Simulation summary

initially adsorbate-free Cu(111) slab with I added at an areal density of 6.1 nm⁻², recoil ejection of CuI from the surface, CuI with its shared ligands kicked outward normal to the surface, its Cu bonded to 9 surface Cu atoms and its I atoms making 2 bonds to surface Cu, Cu 2.22 Å under the uppermost atom, 0.66 nm², 0 K, one run at 5.973 eV recoil; r2SCAN molecular dynamics; maximum restoring force on CuI 1.48 eV/Å; CuI displacement along the outward normal at peak force 1.75 Å; θ of ejected CuI (from the normal, on clearing the surface) 57 °; in-plane COM kinetic energy of the outgoing CuI as it escapes the surface 0.34 eV; kinetic energy of CuI in its center-of-mass frame as it clears the surface 0.02 eV; E_kin of the slab at the instant the ejected CuI clears the surface 0.62 eV